{"compound": "AgCuZn4", "space_group": "C2/m", "method": "r²SCAN", "⟨d⟩ from the Ag site to its 12 NNs [Å]": 2.718}
{"compound": "monoclinic Pt₅Ag", "space_group": "C2/m, #12", "method": "r²SCAN", "⟨d⟩ from the Ag site to its 12 NNs [Å]": 2.813}